Crystal & Case & Method & Remark & C_Q (e²qQ/h) of ⁷¹Ga [MHz] & η$_Q$ \\
\hline
InGaZnO$_4$ (amorphous, low density, 4.75 g/cm³) & Ga atom (bonded to 4 O; 3.22 Å from the defect) at interstitial H (charge -1; as H on metal; nearest metals Ga at 1.6 Å, Zn at 2.1 Å, Ga at 3.2 Å, Zn at 3.4 Å and In at 3.7 Å) & r2SCAN & such values missed their lab check; a learned potential made the glass; usually not the lowest form at this charge; the sign means little, as η is near 1 & 14.6 & 0.93 \\